Simulation summary

Q: What does RPBE give for cobalt diffusion in bulk body-centered cubic niobium (remark: the same calculation in r2SCAN missed its lab check)?
A: The energy of the substitutional Co above the most stable state of Co there is 0.00 eV and the energy of the Co interstitial or interstitialcy above the most stable state of Co there is 2.03 eV.